Simulation summary

CoCp2 adsorbed on α-quartz SiO2(0001) with 9.7 geminal silanols per nm², coverage 0.70 per nm², intact; ωB97M-V//r2SCAN+rVV10 (remark: the same calculation in r2SCAN+rVV10 missed its lab check); Ead (negative values indicate attraction to the surface): -0.52 eV
NMe3 adsorbed on Si(100)-(2×1), with one H on each dimer atom, coverage 0.85 × 10¹⁴ cm⁻², molecular state; ωB97M-V//r2SCAN+rVV10 (remark: not checked against measurements); Ead (negative values indicate attraction to the surface): -0.34 eV
overall ALD reaction RuO4(g) + 4 CH3CH2OH(g) → Ru(s) + 4 CH3CHO(g) + 4 H2O(g); optB88-vdW//rev-vdW-DF2 (remark: this method missed its lab check, putting depositions too far uphill); E_elec(products) − E_elec(reactants): -2.73 eV; Gibbs free energy of reaction at 200 °C and 1 bar partial pressure of each gas: -5.41 eV; Gibbs free energy of reaction at 300 °C and 1 bar partial pressure of each gas: -5.89 eV; Gibbs free energy of reaction at 400 °C and 1 bar partial pressure of each gas: -6.38 eV
Fe adatom on free-standing phosphorene; r2SCAN+rVV10+SOC (remark: the same atoms are lower as another defect; such values missed their lab check); (1+/0) charge transition level above the VBM: 0.08 eV; (1+/0) charge transition level below the CBM: 0.95 eV; ε(+1/0) − E_vac: -5.11 eV